{"compound": "amorphous As–Sb–Te–S (27 at.% As, 32 at.% Sb, 27 at.% Te and 14 at.% S)", "method": "r2SCAN+rVV10", "remark": "a learned potential made the glass", "density [g/cm³]": 5.339, "Young's modulus [GPa]": 24.1, "mean coordination": 2.70, "mean bond length [Å]": 2.684, "formation energy [eV/atom]": 0.00804}
{"compound": "amorphous Ge–As–Se–S (15 at.% Ge, 11 at.% As, 55 at.% Se and 19 at.% S)", "method": "r2SCAN with HSE06's shift", "remark": "a learned potential made the glass", "refractive index at 1550 nm": 2.422}
{"compound": "amorphous Al53Si40B7 oxide", "method": "r2SCAN+rVV10", "remark": "a learned potential made the glass", "density [g/cm³]": 2.611, "Young's modulus [GPa]": 90.2, "mean coordination of the cations": 4.15, "mean bond length [Å]": 1.710, "formation energy [eV/atom]": -3.02}
{"compound": "amorphous Al-Si-Y-O-N (cation ratio Al:Si:Y = 63:24:13, N/(N+O) = 0.41)", "method": "r2SCAN+rVV10", "remark": "a learned potential made the glass", "density [g/cm³]": 3.434, "Young's modulus [GPa]": 172, "mean coordination of the cations": 4.56, "mean bond length [Å]": 1.922, "formation energy [eV/atom]": -2.43}
{"compound": "amorphous Al-Hf-Zr-O-N (cation ratio Al:Hf:Zr = 52:33:15, N/(N+O) = 0.25)", "method": "r²SCAN", "remark": "a learned potential made the glass", "static dielectric constant": 15.5}
{"compound": "amorphous Al-Hf-O-N (cation ratio Al:Hf = 71:29, N/(N+O) = 0.11)", "method": "r2SCAN with HSE06's shift", "remark": "a learned potential made the glass", "calculated Tauc gap [eV]": 5.01, "refractive index at 633 nm": 1.874}
{"compound": "amorphous Ge–Sb–Te (20 at.% Ge, 13 at.% Sb and 67 at.% Te)", "method": "r2SCAN+D3", "remark": "a learned potential made the glass", "formation energy [eV/atom]": 0.0327}
{"compound": "amorphous AlSiOx (Al:Si = 59:41)", "method": "r2SCAN with HSE06's shift", "remark": "a learned potential made the glass", "calculated Tauc gap [eV]": 6.14, "refractive index at 633 nm": 1.576}
{"compound": "amorphous zirconium silicon oxide (Zr₀.₅₁Si₀.₄₉O₂)", "method": "r²SCAN", "remark": "a learned potential made the glass", "static dielectric constant": 11.3}
{"compound": "amorphous Lu50Ta50 oxide", "method": "r²SCAN", "remark": "a learned potential made the glass", "static dielectric constant": 16.3}
{"compound": "amorphous Zn-In-O (cation ratio Zn:In = 74:26)", "method": "r2SCAN+rVV10", "remark": "a learned potential made the glass", "density [g/cm³]": 6.003, "Young's modulus [GPa]": 93.8, "mean coordination of the cations": 4.48, "mean bond length [Å]": 2.038, "formation energy [eV/atom]": -1.59}
{"compound": "amorphous Zr49Nb37Ti14 oxide", "method": "r²SCAN", "remark": "a learned potential made the glass", "static dielectric constant": 24.3}